First-principles data

Within PET-OMat-S (machine-learned potential), Ni3Au2AgIn2 in Amm2 (remark: without LO-TO splitting) is found to have an ω_max(Γ) of 199 1/cm.
Within CHGNet 0.3.0 (machine-learned potential), Ba3MnBi2O9 in P-3m1 (remark: without LO-TO splitting) is found to have an ω_max(Γ) of 562 1/cm.
Ir2Ni4Al2C in P4/mmm was studied in MACE-MPA-0 (machine-learned potential) (remark: without LO-TO splitting), where its ω_max(Γ) equals 602 1/cm.
Within DFT (LDA), Ba4BiTe2I in I4/mmm (remark: without LO-TO splitting) is found to have an ω_max(Γ) of 113 1/cm.
Li4UO5 in I4/m (+2.25% biaxial strain in the (001) plane, other dimensions held) was studied in DFT-HSE06 (remark: without LO-TO splitting), where its ω_max(Γ) equals 749 1/cm.
Within EAM (force field), CuAg in P21/m (remark: doubtful; without LO-TO splitting) is found to have an ω_max(Γ) of 204 1/cm.
Within MACE-MPA-0 (machine-learned potential), Ti5WPt4 in P4/mmm (remark: without LO-TO splitting) is found to have an ω_max(Γ) of 269 1/cm.
Within PET-MAD-S 1.6 (machine-learned potential), SnHg4SeTe4 in I4/mmm (remark: without LO-TO splitting) is found to have an ω_max(Γ) of 114 1/cm.